We ran rSCAN on the (1 1 0) surface of tetragonal MoNi [P4/mmm, #123] (9.2 Å thick film) and found that its average DOS within approximately ±0.2 eV of the Fermi level is 0.922 states/eV per atom.
We ran RPBE on orthorhombic CoNiGe₂ [Pmn2₁, #31] and found that its average DOS within approximately ±0.2 eV of the Fermi level is 0.396 states/eV per atom.
When the (1 0 0) surface of tetragonal Co₂NiSi₆ [I4/mmm, #139] (7.5 Å thick film) is calculated with PBEsol, the average DOS within approximately ±0.2 eV of the Fermi level is 0.515 states/eV per atom.
We ran PBEsol on Ta2WMo2 [C2/m] and found that its average DOS within approximately ±0.2 eV of the Fermi level is 0.497 states/eV per atom.
We ran r2SCAN on hexagonal PdNiSi [P6̄2m, #189] and found that its average DOS within approximately ±0.2 eV of the Fermi level is 0.239 states/eV per atom.
When the (112̄0) surface of hexagonal TaMoN₂ [P6₃/mmc, #194] (7.3 Å thick film) is calculated with PBE, the average DOS within approximately ±0.2 eV of the Fermi level is 0.639 states/eV per atom.
When the (111) surface of Al3Zn [Pm-3m] (9.3 Å film) is calculated with PBE (remark: doubtful), the average DOS within approximately ±0.2 eV of the Fermi level is 0.403 states/eV per atom.
When a sheet of MoReS4 [Pmmn] (1 layer) is calculated with PBEsol, the average DOS within approximately ±0.2 eV of the Fermi level is 0.516 states/eV per atom.
When TaAg [P4/nmm] is calculated with PBEsol, the average DOS within approximately ±0.2 eV of the Fermi level is 0.807 states/eV per atom and the Fermi-surface average of v_F is 4.197 10⁵ m/s.
We ran PBE on hexagonal NbVN₂ [P6̄m2, #187] and found that its average DOS within approximately ±0.2 eV of the Fermi level is 0.152 states/eV per atom and its Fermi-surface average of v_F is 2.406 10⁵ m/s.
We ran PBEsol on the (0001) surface of hcp Ge (5.0 Å thick film) and found that its average DOS within approximately ±0.2 eV of the Fermi level is 0.270 states/eV per atom.
We ran rev-vdW-DF2 on the (1 0 0) surface of tetragonal YNi₂B₂C [I4/mmm, #139] (3.5 Å thick film) and found that its average DOS within approximately ±0.2 eV of the Fermi level is 0.512 states/eV per atom.
We ran PW91 on orthorhombic MnZnPd₂ [Pmmm, #47] and found that its average DOS within approximately ±0.2 eV of the Fermi level is 0.307 states/eV per atom, its Fermi-surface average of v_F is 6.296 10⁵ m/s, its near-E_F spin polarization is -15.78 % and its largest atomic spin magnetic moment is 3.907 Bohr magnetons.
When the (0001) surface of dhcp Co (13.9 Å thick film) is calculated with PBEsol, the average DOS within approximately ±0.2 eV of the Fermi level is 0.871 states/eV per atom, the near-E_F spin polarization is -63.41 % and the largest atomic spin magnetic moment is 1.666 Bohr magnetons.
We ran LDA on a two-dimensional structure of trigonal HfSeTe [P3m1, #156] (thickness of 4 layers) and found that its average DOS within approximately ±0.2 eV of the Fermi level is 0.240 states/eV per atom.
When the (1 0 1) surface of tetragonal Na₂Au [I4/mcm, #140] (11.2 Å thick film) is calculated with LDA (remark: doubtful), the average DOS within approximately ±0.2 eV of the Fermi level is 0.324 states/eV per atom.
We ran optB88-vdW on the (0 0 1) surface of orthorhombic PtSi (5.9 Å thick film) and found that its average DOS within approximately ±0.2 eV of the Fermi level is 0.530 states/eV per atom.
We ran PBE on the (112̄0) surface of rhombohedral RuPdSi₄ [R3̄m, #166] (8.0 Å thick film) and found that its average DOS within approximately ±0.2 eV of the Fermi level is 0.560 states/eV per atom.
We ran RPBE on a film, in (101̄0) orientation, of Sr (thickness t ≈ 7 Å) and found that its average DOS within approximately ±0.2 eV of the Fermi level is 1.415 states/eV per atom.
When the (112̄0) surface of trigonal NbAlMo [P3m1, #156] (9.0 Å thick film) is calculated with r2SCAN+SOC, the average DOS within approximately ±0.2 eV of the Fermi level is 0.834 states/eV per atom.
When the (111) surface of LiGa3 [Pm-3m] (4.6 Å film) is calculated with PBEsol (remark: doubtful), the average DOS within approximately ±0.2 eV of the Fermi level is 0.384 states/eV per atom.
We ran PBEsol on the (1 1 0) surface of tetragonal ordered Si₀.₅Ge₀.₅C [P4/mmm, #123] (4.2 Å thick film) (remark: doubtful) and found that its average DOS within approximately ±0.2 eV of the Fermi level is 0.529 states/eV per atom.
We ran r2SCAN on orthorhombic ordered Zr₀.₅Ti₀.₅Si₂ [F222, #22] and found that its average DOS within approximately ±0.2 eV of the Fermi level is 0.329 states/eV per atom.
When Cu2SeBr [R3m] is calculated with PBEsol, the average DOS within approximately ±0.2 eV of the Fermi level is 0.514 states/eV per atom and the Fermi-surface average of v_F is 3.923 10⁵ m/s.